{"compound": "CsNiF3", "space_group": "R-3m", "system": "(01-12) surface, ending in half a plane of F over Cs", "method": "r2SCAN+U", "energy of occupied surface states above the valence band maximum [eV]": 0.24, "lowest empty surface level below the bottom of the conduction band [eV]": 0.51, "mean of the two principal surface stresses (tension positive) [N/m]": 0.0}
{"compound": "SrC2O2N2", "space_group": "R3c", "system": "La on Sr's site", "method": "r2SCAN with HSE06 band edges", "remark": "further charges may be stable", "no. of unpaired electrons for defect charge +1": 0.00, "no. of unpaired electrons for defect charge 0": 1}
{"compound": "AgSbSCl2", "space_group": "Cmcm", "method": "r2SCAN+rVV10", "E_hull [meV atom⁻¹]": 18, "atomisation energy per atom [eV/atom]": 3.01, "density ρ [g cm⁻³]": 4.72, "ΔHf (incl. SOC) [eV/atom]": -0.669}
{"compound": "La2SiO5", "space_group": "P21/c", "system": "neutral La vacancy, site 4e at 0.01 0.12 0.23, La-rich", "method": "r2SCAN", "E_f (unrelaxed) [eV]": 15.49, "change in net magnetisation [μB]": 1}
{"compound": "SrCaSn", "space_group": "No. 62", "system": "Ce replacing Ca (CeCa)", "method": "r2SCAN with HSE06 band edges", "remark": "further charges may be stable", "no. of unpaired electrons for defect charge +1": 1}
{"compound": "TiGeO4(110) surface", "space_group": "No. 65", "system": "terminated by O over Ge, from the bulk band edges", "method": "HSE06", "ionization energy [eV]": 9.42}
{"compound": "ScFe4Al8(100) surface", "space_group": "No. 139", "system": "terminated by Al over Al and 4 Fe", "method": "r2SCAN", "vacuum work function [eV]": 4.38}
{"compound": "gersdorffite-P213 (NiAsS)", "system": "(100) surface, terminated by AsS over 2 Ni", "method": "r2SCAN", "vacuum work function [eV]": 5.03}
{"compound": "Sm2SCl4(110) surface", "space_group": "No. 15", "system": "terminated by Cl over SmCl2", "method": "r2SCAN", "remark": "4f levels left out", "computed surface gap [eV]": 3.80}
{"compound": "Ba2Si5N8", "space_group": "No. 31", "system": "P replacing Si (PSi), lattice site 2a (0 0.95 0.69), growth environment most favourable for its incorporation", "method": "r2SCAN with HSE06 band edges", "defect formation energy of the +1 charge state for EF at the valence band edge [eV]": -2.19, "defect formation energy of the 0 charge state for EF at the valence band edge [eV]": 1.75, "defect formation energy of the -1 charge state for EF at the valence band edge [eV]": 6.13}
{"compound": "AgGaGeSe4", "space_group": "I-4", "system": "(001) surface, ending in half a plane of Ge over 2 Se, from the bulk band edges", "method": "HSE06", "E_vac − E_CBM [eV]": 3.91}
{"compound": "Mg2HgS3", "space_group": "No. 43", "system": "N replacing S (NS), 16b position, fractional coordinates 0, 0.25, 0.37, optimal growth conditions for forming the defect", "method": "r2SCAN with HSE06 band edges", "remark": "further charges may be stable", "formation energy ΔEf with the Fermi level at the center of the bandgap [eV]": 3.63}